First-principles data

According to RPBE, the migration of a substitutional Pd impurity atom into a neighboring V_Ru in Ru (P63/mmc, no. 194) (d = 2.7 Å, Δ(x, y, z) = (1, 1, 0) in fractional coordinates) (remark: not checked against measurements) has a forward hop barrier of 1.71 eV.